First-principles data

[PET-OMAD-S (machine-learned potential)] ordered Cd0.25Hg0.25Zn0.5S (No. 40): energy of formation = -0.60 eV per atom
[r2SCAN+SOC] Ba2ZnAl (No. 44) (remark: doubtful: it includes the strain energy of another functional's geometry): energy of formation = -0.17 eV per atom
[DFT (PBEsol)] ordered NiWSi1.5Ge0.5 (No. 99): energy of formation = -0.09 eV per atom
[MACE-MPA-0 (machine-learned potential)] Hf2FeIr (No. 123): energy of formation = -0.64 eV per atom
[DFT (PBEsol)] Ag2HgSiSSe3 (No. 8): energy of formation = -0.26 eV per atom
[hybrid DFT (HSE06)] Cu2MgGeSe4 (I-4): energy of formation = -0.63 eV per atom
[optPBE-vdW] As4Se5 (No. 11): energy of formation = -0.09 eV per atom
[DFT (r2SCAN)] HgMn6Te7 (No. 119): energy of formation = -0.51 eV per atom
[MACE-MPA-0 (machine-learned potential)] Ag5RhPt2 (No. 156): energy of formation = 0.07 eV per atom
[revTPSS] VRh3 (No. 194) (remark: doubtful: it includes the strain energy of another functional's geometry): energy of formation = -0.40 eV per atom
[DFT (PBEsol)] Sr3Sc2HfO9 (No. 164): energy of formation = -3.01 eV per atom
[DFT-LDA] CrRh5 (No. 123) (remark: doubtful: it includes the strain energy of another functional's geometry): energy of formation = -0.03 eV per atom
[r2SCAN+rVV10] IrSb3Se3S5 (No. 8): energy of formation = -0.32 eV per atom
[optB88-vdW] orthorhombic LaTaO4 (remark: doubtful: it includes the strain energy of another functional's geometry): energy of formation = -3.56 eV per atom
[WC] Ba2Cu6In (P-3m1): energy of formation = 0.06 eV per atom
[DFT (PBEsol)] Re2AlGaSi2 (I-4m2): energy of formation = -0.46 eV per atom
[DFT (PBEsol)] AgCu7 (No. 10): energy of formation = 0.05 eV per atom
[DFT (r2SCAN)] Sr2InBi5 (Cmmm): energy of formation = -0.47 eV per atom
[DFT (PBEsol)] La2Rh4Si4ON (No. 123): energy of formation = -1.37 eV per atom
[MACE-MPA-0 (machine-learned potential)] ScNb2O6 (P21): energy of formation = -2.97 eV per atom
[WC] Sr2RuPt3Si4 (P-4m2): energy of formation = -0.94 eV per atom
[hybrid DFT (HSE06)] Y3Au2Ag3 (No. 189) (remark: doubtful: it includes the strain energy of another functional's geometry): energy of formation = -0.57 eV per atom
[DFT (r2SCAN)] MgAu2F8 (I422): energy of formation = -1.86 eV per atom
[rSCAN] Al2B4SbAs5 (No. 8) (remark: doubtful: it includes the strain energy of another functional's geometry): energy of formation = 0.03 eV per atom
[DFT-LDA] Ni4BGe (No. 123): energy of formation = -0.23 eV per atom
[PET-OMat-S (machine-learned potential)] BaPtZnGa2 (I-4m2): energy of formation = -0.52 eV per atom
[MACE-MPA-0 (machine-learned potential)] Mg7S5SeTe (R3m): energy of formation = -1.28 eV per atom
[HSE06+D3(BJ)] C12H8AuN5O3 (No. 5) (remark: doubtful: it includes the strain energy of another functional's geometry): energy of formation = 0.06 eV per atom
[DFT (PBEsol)] K2NaUCl6 (No. 225): energy of formation = -1.76 eV per atom
[MS-PBEl] Mo3NbSe8 (P-6m2) (remark: doubtful: it includes the strain energy of another functional's geometry): energy of formation = -0.65 eV per atom
[DFT (r2SCAN)] Cs2Rb2HgSb2 (No. 166): energy of formation = -0.58 eV per atom
[DFT-LDA] Ag2MgGeS2Se2 (No. 42) (remark: doubtful: it includes the strain energy of another functional's geometry): energy of formation = -0.46 eV per atom